Calculated properties

V3CrRe5Al (space group I4/mmm); r²SCAN; net moment 0.00 μB per atom
DyRuSi2 (space group Cmcm); GGA-PBEsol; volume 17.2 Å³ per atom
ScW2B4 (110) (space group Immm); r²SCAN; work function 4.24 eV
Sn2Nb2O7 (space group C2/c); r²SCAN; shear modulus 27 GPa; Young's modulus 65 GPa
ordered Ni3Ge0.5Si0.5 (001) (space group P4/mmm); RPBE; adsorption energy of C by RPBE 0.75 eV; adsorption energy of O by RPBE -0.35 eV; adsorption energy of C less that of O by RPBE 1.10 eV
α-LiFeO2-type LiInO2; r²SCAN; net moment 0.00 μB per atom
Ba2Sr4C9 (001) (space group C2/m); the study of adsorption in HSE06 (starting from r2SCAN's structures); adsorption energy of O by HSE06 0.18 eV; adsorption energy of S by HSE06 -1.73 eV; adsorption energy of O less that of S by HSE06 1.91 eV
RhIr3Si2 (space group P-4m2), (211) surface; r²SCAN; surface energy 2.33 J/m²
ErCl2 (0001) (space group P63/mmc); r2SCAN+D4 (remark: 4f levels left out); ionization potential 4.47 eV
PrB6 (space group Pm-3m); r²SCAN; density 4.81 g/cm³; energy above competing phases -117 meV/atom; states at Fermi level 0.10 per eV per atom [experimental value: density = 4.86 g/cm³]
B2TeO6 (space group P-1); r2SCAN+D4; exfoliation energy 18.4 meV/Å²; exfoliation energy without the dispersion term 6 meV/Å²
Y6Pt7Zn (11-20) (space group R-3); r²SCAN; work function 3.51 eV